DFT results

barium boride in Pm$\bar{3}$m, no. 221 | DFT-r2SCAN | √⟨u²⟩ per Cartesian component for Ba at 0 K: 0.033 Å | √⟨u²⟩ per Cartesian component for B at 0 K: 0.052 Å
CsRb$_2$Au$_3$Sb$_2$ in R$\bar{3}$m, no. 166 | r2SCAN+rVV10 | √⟨u²⟩ per Cartesian component for Cs at 0 K: 0.054 Å | √⟨u²⟩ per Cartesian component for Rb at 0 K: 0.054 Å | √⟨u²⟩ per Cartesian component for Au at 0 K: 0.048 Å | √⟨u²⟩ per Cartesian component for Sb at 0 K: 0.043 Å
CuV$_3$O$_8$ in P$\bar{1}$, no. 2 | DFT-r2SCAN | √⟨u²⟩ per Cartesian component for Cu at 0 K: 0.044 Å | √⟨u²⟩ per Cartesian component for V at 0 K: 0.039 Å | √⟨u²⟩ per Cartesian component for O at 0 K: 0.060 Å
Ba$_6$SnNb$_4$O$_{18}$ in R$\bar{3}$m, no. 166 | DFT-r2SCAN | √⟨u²⟩ per Cartesian component for Ba at 0 K: 0.036 Å | √⟨u²⟩ per Cartesian component for Sn at 0 K: 0.028 Å | √⟨u²⟩ per Cartesian component for Nb at 0 K: 0.032 Å | √⟨u²⟩ per Cartesian component for O at 0 K: 0.060 Å
Mn3SiO4F2 in Pnma | r2SCAN+U | √⟨u²⟩ per Cartesian component for Mn at 0 K: 0.044 Å | √⟨u²⟩ per Cartesian component for Si at 0 K: 0.042 Å | √⟨u²⟩ per Cartesian component for O at 0 K: 0.057 Å | √⟨u²⟩ per Cartesian component for F at 0 K: 0.066 Å
β-nickel monoaluminide | DFT-r2SCAN | √⟨u²⟩ per Cartesian component for Ni at 0 K: 0.043 Å | √⟨u²⟩ per Cartesian component for Al at 0 K: 0.048 Å
Ca$_2$BiCrO$_6$ in P2$_1$/m, no. 11 | r2SCAN+U | √⟨u²⟩ per Cartesian component for Ca at 0 K: 0.048 Å | √⟨u²⟩ per Cartesian component for Bi at 0 K: 0.026 Å | √⟨u²⟩ per Cartesian component for Cr at 0 K: 0.038 Å | √⟨u²⟩ per Cartesian component for O at 0 K: 0.058 Å
CaMg$_2$P$_2$ in P$\bar{3}$m1, no. 164 | DFT-r2SCAN | √⟨u²⟩ per Cartesian component for Ca at 0 K: 0.052 Å | √⟨u²⟩ per Cartesian component for Mg at 0 K: 0.056 Å | √⟨u²⟩ per Cartesian component for P at 0 K: 0.050 Å
ZrCr$_2$ in Cmcm, no. 63 | DFT-r2SCAN | √⟨u²⟩ per Cartesian component for Zr at 0 K: 0.039 Å | √⟨u²⟩ per Cartesian component for Cr at 0 K: 0.044 Å
CsTmZnTe$_3$ in Cmcm, no. 63 | r2SCAN+rVV10 | √⟨u²⟩ per Cartesian component for Cs at 0 K: 0.050 Å | √⟨u²⟩ per Cartesian component for Tm at 0 K: 0.038 Å | √⟨u²⟩ per Cartesian component for Zn at 0 K: 0.051 Å | √⟨u²⟩ per Cartesian component for Te at 0 K: 0.041 Å
Sr$_2$ScMoO$_6$ in P2$_1$/c, no. 14 | r2SCAN+U | √⟨u²⟩ per Cartesian component for Sr at 0 K: 0.042 Å | √⟨u²⟩ per Cartesian component for Sc at 0 K: 0.039 Å | √⟨u²⟩ per Cartesian component for Mo at 0 K: 0.030 Å | √⟨u²⟩ per Cartesian component for O at 0 K: 0.060 Å
KNaSmTaO$_5$ in P4/nmm, no. 129 | DFT-r2SCAN | √⟨u²⟩ per Cartesian component for K at 0 K: 0.068 Å | √⟨u²⟩ per Cartesian component for Na at 0 K: 0.058 Å | √⟨u²⟩ per Cartesian component for Sm at 0 K: 0.032 Å | √⟨u²⟩ per Cartesian component for Ta at 0 K: 0.029 Å | √⟨u²⟩ per Cartesian component for O at 0 K: 0.059 Å
Zr$_8$C$_4$O in P$\bar{4}$m2, no. 115 | DFT-r2SCAN | √⟨u²⟩ per Cartesian component for Zr at 0 K: 0.034 Å | √⟨u²⟩ per Cartesian component for C at 0 K: 0.054 Å | √⟨u²⟩ per Cartesian component for O at 0 K: 0.057 Å
Sc$_4$Ir$_7$Ge$_6$ in Im$\bar{3}$m, no. 229 | DFT-r2SCAN | √⟨u²⟩ per Cartesian component for Sc at 0 K: 0.049 Å | √⟨u²⟩ per Cartesian component for Ir at 0 K: 0.028 Å | √⟨u²⟩ per Cartesian component for Ge at 0 K: 0.036 Å
TbScGe in I4/mmm, no. 139 | DFT-r2SCAN | √⟨u²⟩ per Cartesian component for Tb at 0 K: 0.035 Å | √⟨u²⟩ per Cartesian component for Sc at 0 K: 0.049 Å | √⟨u²⟩ per Cartesian component for Ge at 0 K: 0.042 Å
CoNi7 in P-6m2 | DFT-r2SCAN | √⟨u²⟩ per Cartesian component for Co at 0 K: 0.040 Å | √⟨u²⟩ per Cartesian component for Ni at 0 K: 0.041 Å
Sr$_4$CoMn$_2$O$_9$ in P1, no. 1 | r2SCAN+U | √⟨u²⟩ per Cartesian component for Sr at 0 K: 0.039 Å | √⟨u²⟩ per Cartesian component for Co at 0 K: 0.048 Å | √⟨u²⟩ per Cartesian component for Mn at 0 K: 0.035 Å | √⟨u²⟩ per Cartesian component for O at 0 K: 0.059 Å
NbPd2 in Immm | DFT-r2SCAN | √⟨u²⟩ per Cartesian component for Nb at 0 K: 0.035 Å | √⟨u²⟩ per Cartesian component for Pd at 0 K: 0.035 Å
argentic fluoride in Pbcn, no. 60 | r2SCAN+rVV10 | √⟨u²⟩ per Cartesian component for Ag at 0 K: 0.041 Å | √⟨u²⟩ per Cartesian component for F at 0 K: 0.068 Å
Ba$_2$CrTaO$_6$ in P6$_3$/mmc, no. 194 | r2SCAN+U | √⟨u²⟩ per Cartesian component for Ba at 0 K: 0.035 Å | √⟨u²⟩ per Cartesian component for Cr at 0 K: 0.036 Å | √⟨u²⟩ per Cartesian component for Ta at 0 K: 0.025 Å | √⟨u²⟩ per Cartesian component for O at 0 K: 0.056 Å
matlockite-type SrBrF in P4/nmm | DFT-r2SCAN | √⟨u²⟩ per Cartesian component for Sr at 0 K: 0.043 Å | √⟨u²⟩ per Cartesian component for Br at 0 K: 0.048 Å | √⟨u²⟩ per Cartesian component for F at 0 K: 0.063 Å
RhSiTe$_3$ in R$\bar{3}$, no. 148 | r2SCAN+rVV10 | √⟨u²⟩ per Cartesian component for Rh at 0 K: 0.036 Å | √⟨u²⟩ per Cartesian component for Si at 0 K: 0.051 Å | √⟨u²⟩ per Cartesian component for Te at 0 K: 0.038 Å
Hf3N4 in C2/m | DFT-r2SCAN | √⟨u²⟩ per Cartesian component for Hf at 0 K: 0.027 Å | √⟨u²⟩ per Cartesian component for N at 0 K: 0.050 Å
rock-salt baria in Fm$\bar{3}$m, no. 225 | DFT-r2SCAN | √⟨u²⟩ per Cartesian component for Ba at 0 K: 0.039 Å | √⟨u²⟩ per Cartesian component for O at 0 K: 0.073 Å
MgCu4In in F-43m | DFT-r2SCAN | √⟨u²⟩ per Cartesian component for Mg at 0 K: 0.060 Å | √⟨u²⟩ per Cartesian component for Cu at 0 K: 0.045 Å | √⟨u²⟩ per Cartesian component for In at 0 K: 0.040 Å
CsAlBP$_2$O$_8$(OH) in P2$_1$/c, no. 14 | DFT-r2SCAN | √⟨u²⟩ per Cartesian component for Cs at 0 K: 0.045 Å | √⟨u²⟩ per Cartesian component for Al at 0 K: 0.044 Å | √⟨u²⟩ per Cartesian component for H at 0 K: 0.147 Å | √⟨u²⟩ per Cartesian component for B at 0 K: 0.051 Å | √⟨u²⟩ per Cartesian component for P at 0 K: 0.039 Å | √⟨u²⟩ per Cartesian component for O at 0 K: 0.056 Å
K$_4$SnTe$_2$Se$_2$ in Pnma, no. 62 | r2SCAN+rVV10 | √⟨u²⟩ per Cartesian component for K at 0 K: 0.071 Å | √⟨u²⟩ per Cartesian component for Sn at 0 K: 0.042 Å | √⟨u²⟩ per Cartesian component for Te at 0 K: 0.049 Å | √⟨u²⟩ per Cartesian component for Se at 0 K: 0.052 Å
D022 TaPd$_3$ in I4/mmm, no. 139 | DFT-r2SCAN | √⟨u²⟩ per Cartesian component for Ta at 0 K: 0.029 Å | √⟨u²⟩ per Cartesian component for Pd at 0 K: 0.034 Å
AgCuZnSnSe$_4$ in I$\bar{4}$, no. 82 | r2SCAN+rVV10 | √⟨u²⟩ per Cartesian component for Ag at 0 K: 0.054 Å | √⟨u²⟩ per Cartesian component for Cu at 0 K: 0.056 Å | √⟨u²⟩ per Cartesian component for Zn at 0 K: 0.050 Å | √⟨u²⟩ per Cartesian component for Sn at 0 K: 0.040 Å | √⟨u²⟩ per Cartesian component for Se at 0 K: 0.045 Å
6H-Ba$_3$ZnRu$_2$O$_9$ | DFT-r2SCAN | √⟨u²⟩ per Cartesian component for Ba at 0 K: 0.037 Å | √⟨u²⟩ per Cartesian component for Zn at 0 K: 0.041 Å | √⟨u²⟩ per Cartesian component for Ru at 0 K: 0.031 Å | √⟨u²⟩ per Cartesian component for O at 0 K: 0.060 Å
antifluorite rubidium(I) oxide | r2SCAN+rVV10 | √⟨u²⟩ per Cartesian component for Rb at 0 K: 0.052 Å | √⟨u²⟩ per Cartesian component for O at 0 K: 0.076 Å
CuInSnS4 in Imma | DFT-r2SCAN | √⟨u²⟩ per Cartesian component for Cu at 0 K: 0.053 Å | √⟨u²⟩ per Cartesian component for In at 0 K: 0.040 Å | √⟨u²⟩ per Cartesian component for Sn at 0 K: 0.038 Å | √⟨u²⟩ per Cartesian component for S at 0 K: 0.049 Å